Simulation summary

[rev-vdW-DF2] Al(CH3)2 adsorbed on F-precovered (15.0 nm⁻²) Al-terminated Al3Ti(110), simulation cell of 1.4 nm² in the surface plane (remark: the surface itself rearranges; the layer has a lower arrangement that the search missed; may include a further rebuilding of the surface): Al-C bond length within the adsorbate = 1.95 Å, C-H bond length within the adsorbate = 1.10 Å
[rev-vdW-DF2] Al(CH3)2Cl_ad on the RhAl(110) facet terminated by both Al and Rh and already bearing CH3 at a surface density of 7.9 nm⁻², simulation cell of 1.01 nm² in the surface plane: Al-C bond length within the adsorbate = 1.96 Å, Al-Cl bond length within the adsorbate = 2.16 Å